DFT results

Calculations on NiSbO2 (C2221) (spins alternating (001) planes) with r2SCAN yield a density of states within about 0.4 eV of the Fermi energy of 0.153 states/eV per atom, a maximum spin magnetic moment on a single atom of 1.032 μB and an energy with respect to the ferromagnetically initialized state of 11.95 meV per Ni atom.

With r2SCAN, we obtain for CdBa₂B₂O₆ (R3̄m) a ΔEf of -2.71 eV per atom.

Calculations on TaIrNi2 (P4/mmm) with r2SCAN yield a density of states within about 0.2 eV of the Fermi energy of 0.323 states/eV per atom, a mean Fermi speed of 2.820 10⁵ m/s, an arithmetic mean of the Voigt and Reuss shear moduli of 130.2 GPa, a polycrystalline Young's modulus (Hill) of 337.1 GPa, an elastic constant C11 of 416.4 GPa and an elastic constant C12 of 239.9 GPa.

Calculations on SnCd₂Pb₂Se₅ (P1̄) with PBEsol yield a theoretical band gap of 0.23 eV.

With PBEsol+DMFT, we obtain for CuCo₇Ta₃W (P3m1) a largest lasting magnetic moment of any d shell in the paramagnetic regime of 0.355 μB, a max. instantaneous d moment of 1.489 μB and a ratio of the quasiparticle effective mass to the band mass of 1.372.

With SevenNet-0 (machine-learned potential), we obtain for W4V3 (R-3m) an arithmetic mean of the Voigt and Reuss shear moduli of 31.64 GPa, a polycrystalline Young's modulus (Hill) of 91.41 GPa, an elastic constant C11 of 305.9 GPa, an elastic constant C12 of 253.1 GPa, an elastic constant C13 of 252.4 GPa and an elastic constant C33 of 340.5 GPa.

With HSE06, we obtain for Ni₄PdCo₃ (Cm) (remark: doubtful: it includes the strain energy of another functional's geometry) a ΔEf of -0.09 eV per atom.

With rev-vdW-DF2, we obtain for GaSF (Amm2) a ΔEf of -1.33 eV per atom.